{"compound": "β-Si3N4(0001) with 6.0 OH and 6.0 NH per nm²", "system": "etch step (*N)Si(OH)3 + H2O(g) → *NH + Si(OH)4(g) (H2O breaking the last Si-N back bond, with a neighbouring group of the surface as the proton's relay; once the site has reacted with 2 H2O), 1.50 nm² cell", "method": "r²SCAN+rVV10", "remark": "the reference surface relaxed to a lower form; the surface is metastable, as it has a lower form", "ΔE_ZPE, adsorbed reactant to TS [eV]": -0.04, "zero-point correction to the barrier measured from the separated reactants [eV]": 0.07, "change in zero-point energy upon adsorption, before reaction [eV]": 0.11, "ZPE contribution to the overall reaction energy (reactants and products both separated) [eV]": 0.02}
{"compound": "α-cristobalite SiO2(101) with 4.9 single silanols per nm²", "system": "reaction O-H* + Ge(OMe)4 → O-Ge(OMe)3* + MeOH (first ligand exchange), 1.63 nm² cell", "method": "r²SCAN+rVV10", "change in zero-point energy from the adsorbed initial state to the transition state [eV]": -0.07, "zero-point vibrational energy (ZPVE) correction to the transition state energy with respect to the isolated reactants [eV]": -0.06, "ZPE contribution to the adsorption energy of the intact reactant [eV]": 0.01, "zero-point contribution to the reaction energy, with reactants and products each at infinite separation [eV]": -0.01}
{"compound": "Ge(111) with a monolayer of H (one on each outermost Ge atom)", "system": "etch step (*Ge)2Ge(OH)2 + HF(g) → (*Ge)GeF(OH)2 + *GeH (HF breaking the Ge-Ge back bond; once the site has reacted with 1 H2O), in-plane cell area of 1.25 nm²", "method": "r²SCAN+rVV10", "ΔE_ZPE, adsorbed reactant to TS [eV]": -0.18, "zero-point correction to the barrier measured from the separated reactants [eV]": -0.08, "change in zero-point energy upon adsorption, before reaction [eV]": 0.1, "ΔZPE_rxn (separated reactants → product) [eV]": -0.01}
{"compound": "otherwise clean GaSb(110)", "system": "reaction AsH3(g) + CH3* → AsH2* + CH4(g) (exchange with a surface group; the molecule's H atom bonds to the surface group's C atom, and the rest of the molecule stays on the surface) at a surface Ga atom, a neighbouring Sb bears H, 1.58 nm² cell", "method": "r²SCAN+rVV10", "change in activation energy on including ZPE, with the adsorbed state as the initial state [eV]": -0.07, "difference in zero-point energy between the transition state and the separated reactants [eV]": -0.02, "change in zero-point energy on adsorption, before reaction [eV]": 0.05, "ΔE_ZPE of the overall reaction, from separated reactants to separated products [eV]": 0.07}
{"compound": "clean (-111)-oriented slab of monoclinic ZrO2", "system": "etch step *ZrF + HF(g) → *ZrF-F + H (on 1 O), where F is shared with Zr (HF splitting its H-F bond; once the site has reacted with 1 HF), cell area 1.33 nm²", "method": "r²SCAN+rVV10", "remark": "the saddle covers only a later part of the step", "ZPE correction to E_a, referenced to the start of the path [eV]": -0.01, "ΔZPE‡ (separated reactants → TS) [eV]": 0.11}
{"compound": "bare α-Al2O3(0001)", "system": "reaction SiH4 → SiH3* + H* (dissociative adsorption), 1.37 nm² cell", "method": "r²SCAN+rVV10", "remark": "other bonds change too", "change in zero-point energy from the adsorbed initial state to the transition state [eV]": 0.01, "zero-point vibrational energy (ZPVE) correction to the transition state energy with respect to the isolated reactants [eV]": 0.08, "ZPE contribution to the product energy relative to the separated reactants [eV]": 0.03}
{"compound": "(100) silicon with a 2×1 dimer reconstruction and every dimer atom singly Cl-terminated", "system": "etch step Cl2(g) → Cl (on the site's neighbour Si and the site's own Sn) + Cl (on the site's own Sn), with the surface's Si-Sn (the named bond) parted (the first reaction of Cl2 near the Sn-Si back bond of (*Si)2SnCl2; once the site has reacted with 1 Cl2; Sn in place of the reacting Si atom), in-plane cell area of 1.18 nm²", "method": "r²SCAN+rVV10", "remark": "includes the strain of a crowded layer", "ΔE_ZPE, adsorbed reactant to TS [eV]": -0.01, "zero-point correction to the barrier measured from the separated reactants [eV]": 0.01, "change in zero-point energy upon adsorption, before reaction [eV]": 0.01, "ΔZPE_rxn (separated reactants → product) [eV]": 0.04}
{"compound": "bare TiN(100)", "system": "reaction SiH2(NEt2)2 → SiH2(NEt2)* + NEt2* (dissociative adsorption), 1.16 nm² cell", "method": "r²SCAN+rVV10", "remark": "crowded by its periodic images; its electronic state is in doubt", "change in activation energy on including ZPE, with the adsorbed state as the initial state [eV]": -0.09, "difference in zero-point energy between the transition state and the separated reactants [eV]": -0.03}